Simulation summary

intermediate of the vapour-phase ligand exchange MoF5 + Al(N(CH3)2)3 -> Mo(N(CH3)2)F4 + Al(N(CH3)2)2F, doublet, with both the old and the new bonds
functional: ωB97X-D3(BJ)
Al–F separation for the bond created by the reaction: 1.79 angstrom
Mayer bond order (MBO) of the Al–F bond created during the reaction: 0.61

orthorhombic Ni2Si [Pnma], substitutional Cd impurity at the Ni site (Cd_Ni), the lowest of the inequivalent sites
functional: PBEsol on r²SCAN geometries
remark: not checked against measurements
solution energy of Cd relative to bulk Cd and bulk Ni: 2.67 eV

wurtzite ZnO [P63mc], Al on Zn's site next to a vacancy of Zn, charge -1, C1 symmetry, local vibrational mode: the 2nd highest of 7 found about its light atoms, mainly a stretch of O-Al
functional: HSE06 at r²SCAN's lattice
remark: its lab check passed, but had no case like this; the defect has a further local mode, which wasn't calculated
harmonic vibrational frequency: 684 cm⁻¹

hexagonal La2O3 [P-3m1], substitutional Cu impurity at the La site (Cu_La), net spin 2 μB at charge +2 and 1 μB at charge +1
functional: HSE06
remark: it has rearranged away from the named sites; the same atoms are lower as another defect; from an extrapolated curve; such values missed their lab check
relaxation energy in charge state +2, from the equilibrium geometry of charge state +1: 0.94 eV
S (q = +2, from the q = +1 geometry): 36

anatase TiO2(001) hydroxylated to 4.7 terminal OH groups/nm², surface Ti atom (bonded to 5 O, and to O of the adsorbate; 1.6 Å below the adsorbate-free surface's top heavy atom; Ti-O 1.69 to 2.60 Å, Ti-adsorbate O 2.02 Å) beside the adsorbed product of the step OH* + MeSO3H → O3SMe* + H2O, coverage 0.78 per nm²
functional: HSE06 ΔSCF on r²SCAN+rVV10 geometries
remark: its lab check passed, but had no case like this; the real surface's full reconstruction is left out; the product may have lower forms; less sure for a transition metal in a compound
ΔEB(Ti 2p3/2) relative to the substrate line: -0.43 eV

amorphous In-Ga-Zn-O (In:Ga:Zn = 1:2:1), O atom (neighbours Ga at 1.82 Å (which has 4 O), Ga at 1.85 Å (4 O), In at 2.30 Å (4 O); 3.62 Å from the defect) at an O vacancy (charge 0; the missing O was bonded to 1 In and 3 Ga; nearest metals Ga at 1.4 Å, In at 2.0 Å, Ga at 2.3 Å, Ga at 2.6 Å and Ga at 3.5 Å)
functional: r²SCAN
remark: not checked against measurements; a learned potential made the glass; with the core hole its sign may differ
initial-state O 1s binding energy relative to the average for oxygen in the defect-free film: -0.04 eV
initial-state O 1s core-level shift (CLS) from the same atom's binding energy in the pristine structure: -0.45 eV

clean β-Si3N4(0001) slab, C atom (bonded to 3 H and Pt; C-Pt 2.03 Å; one of 2 alike) of intact adsorbed Pt(MeCp)Me3, coverage 0.67 per nm²
functional: r²SCAN+rVV10
remark: the surface is metastable, as it has a lower form; partly dissociated, with a bond stretched by over 18%; at best metastable, as a reacted form is lower
smallest bond length d(C–H): 1.08 angstrom
longest C–H bond: 1.09 angstrom
Δz above the uppermost heavy atom of the adsorbate-free surface: 1.8 angstrom

bilayer of a-HfO2 on top of a-In3GaZn2O8, Hf atom (bonded to 6 O at 1.95 to 2.42 Å; 2.2 Å from the defect's centre; 5.0 Å into the amorphous HfO2 from the other interface) at an O vacancy (charge +2; 5.5 Å into the amorphous HfO2 from the interface) in a stack
functional: PBEsol ΔSCF on HSE06 geometries
remark: atoms' shifts narrowly missed their lab check; one small model of the interface; includes a wider rearrangement of the stack; atoms move off their sites; the frozen core made Hf's shifts 21% too large in test molecules
Hf 4f binding energy shift with respect to the same atom without the defect: 0.57 eV
initial-state contribution to the Hf 4f core-level shift relative to the same atom without the defect: 0.56 eV
contribution of final-state screening to the hafnium 4f XPS shift compared with the same atom without the defect: 0.01 eV